First-principles data

When Ga2AlAs3 (Cmc21) (Cmc21 order with 56% unlike pairs) is calculated with HSE06, the volume per atom is 22.9 Å3/atom.

We ran PBEsol on double perovskite WCa3O6 and found that its average electron effective mass is 1.09 m_e.

We ran PBEsol on Ni5Pd2Fe2 (C2/m, No. 12) (biaxially strained by +1.5% in the (010) plane) and found that its density of electronic states g(E) within roughly 0.2 eV on either side of the Fermi level is 0.838 states/eV per atom, its spin polarization ratio near the Fermi energy is -61.29 %, its largest local magnetic moment (spin contribution) is 2.905 Bohr magnetons, its energy relative to the unstrained structure is 3.363 meV per atom and its average of the two in-plane principal stresses (tension taken as positive) is 2.901 GPa.

We ran SOGGA on V2Ti2SSe7 (P3m1, No. 156) (remark: doubtful: it includes the strain energy of another functional's geometry) and found that its heat of formation is -0.86 eV per atom.

We ran LDA on IrRbS2 (P-3m1, No. 164) and found that its B0 is 84 GPa.

When Zr27O49 (P3m1, No. 156) (biaxially strained by +0.8% in the (11-20) plane) is calculated with MACE-MPA-0 (machine-learned potential), the volume per atom is 12.1 Å3/atom.

We ran HSE06 on PuSi3 (P4/mmm, No. 123) and found that its density of electronic states g(E) within roughly 0.4 eV on either side of the Fermi level is 0.428 states/eV per atom and its largest local magnetic moment (spin contribution) is 4.413 Bohr magnetons.

When AlGeSb (P-3m1, No. 164) is calculated with PET-MAD-S 1.6 (machine-learned potential), the G_VRH is 27.76 GPa, the E_VRH is 71.02 GPa, the second-order elastic constant C11 is 92.83 GPa, the second-order elastic constant C12 is 34.84 GPa, the second-order elastic constant C13 is 29.69 GPa and the second-order elastic constant C33 is 109.1 GPa.